First-principles data

With r2SCAN, we obtain for a Zn atom (neighbours O at 1.97, 1.99 and 2.05 Å; H at 1.64 Å; nearest metal Zn at 2.83 Å; 1.64 Å from the defect) at interstitial H (charge -1; as H on metal; nearest metals Zn at 1.6 Å, In at 2.0 Å, In at 3.3 Å, In at 3.3 Å and Zn at 3.4 Å) in a-InGaZnO (In:Ga:Zn = 5:1:6) (remark: not checked against measurements; a learned potential made the glass; usually not the lowest form at this charge; without the cell's charged background, about 0.2 eV higher per unit of positive charge; with the core hole its sign may differ) an initial-state zinc 1s core-electron binding energy minus its mean value in the film without defects of 0.12 eV and an initial-state Zn 1s core-level binding energy shift relative to the same atom in the defect-free structure of -0.46 eV.
Calculations on a free-standing (111) film of 8 cation layers cut from polar orthorhombic (Pca21) HfO2 (polar axis c, with 4 × (O replaced by 2 F) on each face per 45 Å² cell) with r2SCAN+rVV10 (remark: not checked against measurements; includes the effect of the field from its faces' net charge) yield an excess stress per surface in the direction of the 7.11 Å cell edge (positive values tensile) of -1.15 N/m, an excess stress per surface transverse to the 7.11 Å cell edge (positive values tensile) of -0.04 N/m and a magnitude of the excess shear force per unit length per face along the 7.11 Å cell edge of 0.20 N/m.
Calculations on C on N's site next to N on O's site in Si2N2O (space group Cmc21) (charge -1, spin 1/2, about C1 symmetry, nucleus: Si with 3 N at 1.62 to 1.76 Å and 1 C at 1.82 Å, 1.82 Å from the atom with the most spin) with DD-PBE0 on HSE06 geometries yield a Voronoi spin population of the atom of -0.001 electrons.
Calculations on an O atom (bonded to 3 Ga; 2.89 Å from the defect) at interstitial H (charge -1; as H on metal; nearest metals Ga at 1.5 Å, Ga at 2.6 Å, Ga at 2.6 Å, Ga at 2.7 Å and Ga at 3.4 Å) in Ga2O3 in the amorphous state with r2SCAN (remark: such values missed their lab check; a learned potential made the glass; usually not the lowest form at this charge) yield a ¹⁷O NMR quadrupolar coupling parameter C_Q of 5.76 MHz and an asymmetry ηQ of the quadrupole coupling tensor of 0.44.
With r2SCAN on HSE06 geometries, we obtain for Mg on Ti's site next to N on O's site in anatase TiO2 (space group I41/amd) (charge 0, spin 1/2, about Cs symmetry, nucleus: Ti with 5 O at 1.77 to 2.06 Å and 1 N at 2.02 Å, 2.02 Å from the atom with the most spin) a Voronoi spin population of the atom of 0.002 electrons.
With HSE06 on r2SCAN geometries, we obtain for an O atom (bonded to 2 Ga and 1 Zn at 1.86 to 2.02 Å) in a-InGaZnO (In:Ga:Zn = 1:3:6) (quenched structure 7, no defects) (remark: such values missed their lab check; a learned potential made the glass) a ¹⁷O NMR quadrupolar coupling parameter C_Q of 5.99 MHz.
Calculations on a Mo vacancy near the interface of amorphous HfO2 on monolayer MoS2 (3.1 Å into the monolayer MoS2 from interface 2, at a site bonded to 6 S) with HSE06+D3(BJ) (remark: one site in one model; not converged with the cell's size; a broken-symmetry spin state; this method missed its lab check) yield an E(+3/+2) − EV, with EV of amorphous HfO2 of 1.54 eV and an energy from the +3/+2 transition level up to the amorphous HfO2 CBM of 4.01 eV.
Calculations on acac adsorbed on Al-terminated Ni2Al3(10-11) (acac: acetylacetonate) with r2SCAN+rVV10//rev-vdW-DF2 (remark: the same calculation in rev-vdW-DF2 missed its lab check) yield a formation energy referenced to gas-phase CH4, H2O and H2 of 2.57 eV.
Calculations on the reaction Hf(NH2)Cp2* → HfCp2(NH)* + H* on Hf/N-terminated HfN(100) with r2SCAN+rVV10//rev-vdW-DF2 (remark: the same calculation in rev-vdW-DF2 missed its lab check) yield a forward barrier Ea,fwd, referenced to the adsorbed reactant of 1.12 eV.
Calculations on Sc,W-codoped polar orthorhombic HfO2 (Pca2₁) with 6.25% Sc and 3.12% W on the cation sites (0 GPa, one Hf29Sc2WO64 quasirandom supercell, spatially uniform +P to −P switching, tetragonal pathway) with r2SCAN (remark: the same calculation in r2SCAN+rVV10 missed its lab check; real films switch at far lower fields) yield an ideal coercive field from the steepest point of the switching energy profile, forward of 17.2 MV/cm and an intrinsic coercive field from max. dE/dP along the path, backward switching of 16.3 MV/cm.
With PBEsol at r2SCAN's lattice, we obtain for the (F_i + B_Ga) complex in wurtzite gallium(III) nitride (space group P6_3mc, no. 186) (charge state -1, C_3v symmetry) a B-F bond distance at the defect site of 1.375 Å.
Calculations on nitrogen interstitial near the heterointerface of an amorphous Al2O3 film on amorphous InGaZn4O7 (1.7 Å into amorphous InGaZn4O7 from interface 1, bonded to 1 Al + 2 O at charge +3 and to 1 O + 3 Zn at charge -1) with TASK (remark: one site in one model; the glass itself may hold the carrier; the same calculation in HSE06 missed its lab check) yield an E(0/-1) − EV, with EV of amorphous InGaZn4O7 of 2.03 eV.
Calculations on the solute Ru on the (110) surface of cubic wolfram (space group Im-3m, no. 229) (unreconstructed vicinal (5 4 -1) surface, steps along [1-11], terrace width 11.6 Å, one Ru per 8.2 Å of step length, relative to Ru substituting for a surface-layer W atom at the terrace center) with r2SCAN+rVV10 on rescaled PBEsol geometries (remark: not checked against measurements) yield a site energy for substitution of a step-edge W atom of -0.41 eV, a substitutional site energy at a surface-layer W position at the step bottom of 0.42 eV, a site energy as a step-attached adatom (extra W atom referenced to the bulk) of 0.04 eV and an energy of the terrace adatom site, with the extra W atom at its bulk chemical potential of 0.26 eV.
With PBEsol on r2SCAN geometries, we obtain for vacancy-mediated Au diffusion in cubic hafnium monocarbide (space group Fm-3m, no. 225) (on the C sublattice, in a pair with one C vacancy) (remark: not checked against measurements) an Eb(solute–vacancy), with Eb > 0 for attraction of 0.16 eV.
Calculations on H hopping between interstitial positions in hexagonal pentatitanium trisilicide (space group P6_3/mcm, no. 193) with r2SCAN+rVV10 on rescaled r2SCAN geometries (remark: not checked against measurements) yield an Em (3D diffusion, without ZPE) of 1.52 eV and a migration energy Em for three-dimensional diffusion including r2SCAN ZPE of 1.56 eV.
With r2SCAN, we obtain for S trapped at a vacancy of Sc in cubic ScAl (space group Pm-3m, no. 221) (7 Sc and 3 Al around S, one Al hop giving V_Al + Al_Sc, vacancy E_f included, relative to S in S2(g) and removed Sc in its elemental phase) (remark: not checked against measurements) an E_sol (no ZPE) of -0.31 eV and a zero-point-corrected energy of solution ΔE_sol of -0.29 eV.
With one-shot HSE06 on r2SCAN+rVV10 orbitals and geometries, we obtain for a free-standing (100) film of 6 cation layers cut from polar orthorhombic (Pca21) Hf0.5Zr0.5O2 (polar axis c, Hf and Zr in alternate planes, with 2 H2O taken up on each face per 26 Å² cell) (remark: not checked against measurements; sensitive to the arrangement of H; the k-mesh can miss a band edge) an electron affinity χ of the negatively poled surface of 1.48 eV.
Calculations on the Ru_Al defect in cubic ordered AlSb0.75As0.25 (space group P-43m, no. 215) (chemically ordered alloy) with DD-RSH-CAM yield a r_min(Ru–As), charge state q = -2 of 2.49 Å and an off-center distance of the Ru dopant, charge state -2 of 0.07 Å.
Calculations on an O atom (bonded to 4 Zn; 3.89 Å from the defect) at interstitial H (charge -1; as a hydroxyl; nearest metals Zn at 2.4 Å, Zn at 2.5 Å, Zn at 2.5 Å, Zn at 2.8 Å and Zn at 3.1 Å) in amorphous ternary oxide containing gallium and zinc in a mole ratio of 1 to 5 with r2SCAN (remark: such values missed their lab check; a learned potential made the glass; it may ionize in a larger cell; metals trap two of the electrons, and in HSE06 such forms are almost never as stable as charge +1) yield a ¹⁷O NMR quadrupolar coupling parameter C_Q of -1.71 MHz and an asymmetry ηQ of the quadrupole coupling tensor of 0.59.
Calculations on B3-type GaN with cation-site occupancies of 25% Zn and 8.33% W (no applied stress, one SQS realization with cell contents Ga32Zn12W4N48) with HSE06 on r2SCAN+rVV10 geometries (remark: this method missed its lab check) yield a calculated energy gap (counting any defect levels) of 1.8 eV.
Calculations on an O atom (bonded to 3 In and 1 Zn; 3.02 Å from the defect) at an O vacancy (charge +2; the missing O was bonded to 3 In and 1 Zn; nearest metals In at 2.3 Å, In at 2.5 Å, In at 2.6 Å, In at 2.8 Å and Zn at 2.9 Å) in amorphous In-Zn oxide (In:Zn = 2:1) with LAK on r2SCAN geometries (remark: such values missed their lab check; a learned potential made the glass; includes a lasting rearrangement of the glass) yield a ¹⁷O NMR quadrupolar coupling parameter C_Q of -1.28 MHz.
Calculations on solid Fe(C8H10O4)(CO)3 (C8H10O4 has SMILES C=C(C(=C)C(=O)OC)C(=O)OC) (molecular crystal in the P21/c structure, primitive cell of 4 formula units) with rev-vdW-DF2 yield a mass density of 1.660 g/cm^3, a unit-cell length along the unique axis of 13.332 Å and a lowest Γ-point optical phonon wavenumber of 22 cm⁻¹.
With ωB97M-V//r2SCAN+rVV10, we obtain for acetylacetone (enol) adsorbed on bare Ge(111), with adatoms and rest atoms (2×2) (undissociated, 0.60 molecules/nm²) (remark: the same calculation in r2SCAN+rVV10 missed its lab check) an adsorption energy (negative if bound) of -0.86 eV.
Calculations on B on Mg's site next to Ga on Mg's site in MgO (space group Fm-3m) (charge +2, atom: O with 1 B at 1.41 Å and 4 Mg at 2.18 to 2.24 Å, 1.4 Å from the defect) with HSE06 ΔSCF on r2SCAN geometries (remark: such values missed their lab check) yield an O 1s core-electron binding energy shift (ΔCEBE) relative to the pristine lattice of 2.67 eV.